| crystal | symmetry | theory | calculated band gap E_g [eV] |
|---|---|---|---|
| GaAl₃P₂As₂ | C2, #5 | r2SCAN | 1.57 |